First-principles data

* In-Ga-Zn oxide (amorphous, 10:1:1 metal atomic ratio), O atom (bonded to 4 In; 2.99 Å from the defect) at interstitial H (charge -1; as H on metal; nearest metals Zn at 1.8 Å, In at 1.9 Å, In at 2.9 Å, In at 3.3 Å and In at 3.4 Å): r2SCAN (remark: such values missed their lab check; a learned potential made the glass; the structure isn't a minimum in HSE06; usually not the lowest form at this charge) ¹⁷O C_Q -2.86 MHz, asymmetry parameter of the nuclear quadrupole interaction 0.27
* clean Si(001)-(2×1) surface, band of the symmetric Ge-H stretch of GeH2 bonded to Ge (one mode per cell) at the reacting site after the step Ge2H6(g) → Ge2H5* + H* (at neighbouring atoms of two dimers in one row (bare Si and bare Ge)), 2.4 nm² cell: rev-vdW-DF2 (remark: not checked against measurements; the product may have lower forms) out-of-plane IR intensity per cell 20 km/mol
* cubic strontium titanate, Li incorporated on the Ti sublattice (Li_{Ti}), with the pure elements as reservoirs: HSE06 (remark: a hybrid suits this metal reservoir poorly; not checked against measurements) defect formation enthalpy with the Fermi energy at midgap 6.97 eV, preferred defect charge q with the electron chemical potential at mid-gap -3 e, formation energy (charge -3, Fermi level at VBM) 11.96 eV
* a Ga dangling bond (backed by three N) with added F near the interface of Si3N4 on the polar faces of Al0.25Ga0.75N, 0.6 Å into the Al0.25Ga0.75N from interface 1, the metal face, (0001), of Al0.25Ga0.75N against Si3N4: r2SCAN (remark: one site in one model; the site was built around H, so may be tight; a lower structure may be missing; the passivant also bonds to other atoms; not checked against measurements) passivation energy ΔE_pass w.r.t. molecular F2 at E_F − E_VBM = E_g/2 in Al0.25Ga0.75N (< 0 if exothermic) -4.75 eV, passivation energy E_pass (HF in, 1/2 H2 out, negative = exothermic) at midgap Fermi level of Al0.25Ga0.75N -1.93 eV